r2SCAN on r2SCAN+rVV10 geometries run on isolated slab with 8 metal-atom layers built from bulk P42/nmc Hf0.5Zr0.5O2 in the (112) orientation, 3.6 x 3.6 x 5.2 Å reference cell for hkl, interleaved Hf and Zr planes, top and bottom surfaces each with 3 H2O adsorbed per 37 Å² cell (remark: not checked against measurements) finished: bulk energy of the parent phase with respect to monoclinic P21/c bulk = 114.1 meV per cation
one-shot HSE06 on r2SCAN+rVV10 orbitals and geometries run on a free-standing (110) film of 6 cation layers cut from tetragonal (P42/nmc) ZrO2, indexed on a 3.6 × 3.6 × 5.2 Å cell, with 1 × (3 O replaced by 2 N) on each face per 26 Å² cell (remark: not checked against measurements) finished: bulk energy of the parent phase with respect to monoclinic P21/c bulk = 96.6 meV per cation
PBEsol on r2SCAN+rVV10 geometries run on polar o-phase (Pca21) HfO2 (100) film with 2 layers of metal ions and vacuum on both sides, polar c axis, optimized in-plane lattice constants, as-cut surface areas used, unpassivated (remark: not checked against measurements) finished: bulk energy of the parent phase with respect to monoclinic P21/c bulk = 60.0 meV per cation